formula	symmetry	functional	result
V8CuO20	Pmm2	DFT-r2SCAN	shear elastic modulus 27 GPa; Young's modulus E 69 GPa
MoInAuS4	P-1	r2SCAN+rVV10	ΔH_f -0.67 eV/atom
HfZr2O6	R-3m	DFT-r2SCAN	magnetic moment 0.00 μB/atom
Mn2La3N6	I4/mmm	DFT-r2SCAN	calculated density 6.75 g/cm3; cohesive energy (E_coh) 5.39 eV/atom; density of states at the Fermi level 0.35 per eV per atom